First-principles data

* Nb₅Mo₄Ru intermetallic [P4/mmm, no. 123]: r²SCAN mean net atomic charge of Nb from Bader analysis 0.70 e, mean net atomic charge of Mo from Bader analysis -0.58 e, mean net atomic charge of Ru from Bader analysis -1.20 e
* strontium tin silicide (SrSnSi) [C2/m, no. 12]: r²SCAN mean net atomic charge of Sr from Bader analysis 1.36 e, mean net atomic charge of Sn from Bader analysis -0.60 e, mean net atomic charge of Si from Bader analysis -0.76 e
* CaMg₂PtAl₃Ge₂ [Amm2, no. 38]: r²SCAN mean net atomic charge of Ca from Bader analysis 1.31 e, mean net atomic charge of Mg from Bader analysis 1.61 e, mean net atomic charge of Pt from Bader analysis -4.15 e, mean net atomic charge of Al from Bader analysis 1.52 e, mean net atomic charge of Ge from Bader analysis -2.47 e
* potassium tantalum arsenide (K₇TaAs₄) [Pmn2₁, no. 31]: r²SCAN+rVV10 mean net atomic charge of K from Bader analysis 0.74 e, mean net atomic charge of Ta from Bader analysis 1.40 e, mean net atomic charge of As from Bader analysis -1.65 e